First-principles data

HSE06 predicts that SiGeS4 (space group #17) has a density of 2.699 g/cm^3 and a mean nearest-neighbor separation of 2.159 Å.
PBEsol predicts that MgTe2O5 (space group #15) has a density of 5.312 g/cm^3, a mean nearest-neighbor separation of 1.935 Å, a lattice parameter a of 8.303 Å, a unit cell dimension b of 11.06 Å, a lattice parameter c of 5.201 Å and a β (conventional cell) of 109.8 deg.
r2SCAN predicts that SrAgAs (strontium silver arsenide) (space group #71) has a density of 5.923 g/cm^3, a mean nearest-neighbor separation of 2.849 Å, a lattice parameter a of 4.506 Å, a unit cell dimension b of 7.974 Å, a lattice parameter c of 8.441 Å and a shortest interatomic distance involving Ag of 2.626 Å.
PBEsol gives Li2MgHgN2 (lithium magnesium mercury nitride) (space group #160) a density of 6.351 g/cm^3, a mean nearest-neighbor separation of 2.175 Å, a lattice parameter a of 3.597 Å, a lattice parameter c of 18.68 Å and a Hg-site bond length averaged over the 10 nearest neighbours of 2.506 Å.
PBEsol gives FeCoB2 (space group P21/m) (P21/m order with 40% unlike pairs) a density of 7.449 g/cm^3 and a mean nearest-neighbor separation of 1.968 Å.
r2SCAN gives HfPtSi (hafnium platinum silicide) (space group #189) a density of 13.85 g/cm^3, a mean nearest-neighbor separation of 2.556 Å, a lattice parameter a of 6.545 Å, a lattice parameter c of 3.894 Å and a Hf-site bond length averaged over the 15 nearest neighbours of 3.033 Å.
r2SCAN gives Zr3Rh2Pt (space group P4/mmm) a density of 10.37 g/cm^3, a mean nearest-neighbor separation of 2.850 Å, a lattice parameter a of 3.274 Å, a lattice parameter c of 10.07 Å and a Zr-site bond length averaged over the 8 nearest neighbours of 2.860 Å.
r2SCAN gives Ba2BO3Br (space group #150) a density of 3.932 g/cm^3, a mean nearest-neighbor separation of 2.018 Å, a lattice parameter a of 5.264 Å, a lattice parameter c of 7.276 Å and a Ba-site bond length averaged over the 3 nearest neighbours of 2.484 Å.
PBEsol predicts that rock-salt NpS (+1.6% isotropic strain within the (001) plane) has a density of 11.03 g/cm^3, a mean nearest-neighbor separation of 2.696 Å, a shortest S–X distance (X in the first shell) of 2.696 Å, a longest S–X distance (X = first-shell neighbor) of 2.741 Å and a strain perpendicular to the (001) plane of -0.050 %.
PBEsol gives FePd3B4 (iron palladium boride) (space group #25) a density of 9.103 g/cm^3, a mean nearest-neighbor separation of 2.019 Å, a lattice parameter a of 3.078 Å, a unit cell dimension b of 3.209 Å, a lattice parameter c of 7.727 Å and a Pd-site bond length averaged over the 7 nearest neighbours of 2.321 Å.
rev-vdW-DF2 predicts that Ni3Se4 (nickel selenide) (space group #166) has a density of 6.802 g/cm^3, a mean nearest-neighbor separation of 2.348 Å, a lattice parameter a of 3.569 Å, a lattice parameter c of 32.66 Å and a Ni-site bond length averaged over the 6 nearest neighbours of 2.385 Å. In experiments on Ni3Se4 (trüstedite, Fd-3m), the density is 6.62 g/cm³ (calculated from X-ray cell).
r2SCAN gives Pt3Pb3STe5 (space group Cm) a density of 8.879 g/cm^3, a mean nearest-neighbor separation of 2.708 Å, a lattice parameter a of 20.50 Å, a unit cell dimension b of 3.998 Å, a lattice parameter c of 8.892 Å and a β (conventional cell) of 105.6 deg.
r2SCAN gives In2B3NSb4 (space group #160) a density of 6.148 g/cm^3, a mean nearest-neighbor separation of 2.322 Å, a lattice parameter a of 3.316 Å, a lattice parameter c of 64.94 Å and a d_avg (B site to first-shell neighbours) of 2.063 Å.
r2SCAN predicts that L12 Ni3Si (+2% isotropic strain within the (110) plane) has a density of 7.938 g/cm^3, a mean nearest-neighbor separation of 2.418 Å, a shortest Si–X distance (X in the first shell) of 2.418 Å, a longest Si–X distance (X = first-shell neighbor) of 2.499 Å and a strain perpendicular to the (110) plane of -1.286 %. In the lab, unstrained Ni3Si (Pm-3m) shows a density of 7.857 g/cm³ (X-ray).
PBEsol gives SrSe2 (strontium selenide) (space group #15) a density of 4.844 g/cm^3, a mean nearest-neighbor separation of 2.692 Å, a lattice parameter a of 9.353 Å, a unit cell dimension b of 4.686 Å, a lattice parameter c of 8.755 Å and a β (conventional cell) of 118.6 deg.
HSE06 predicts that AsF3 (space group P63/mmc) has a density of 5.188 g/cm^3, a mean nearest-neighbor separation of 2.079 Å, a lattice parameter a of 3.892 Å, a lattice parameter c of 6.437 Å and an As-site bond length averaged over the 11 nearest neighbours of 2.369 Å.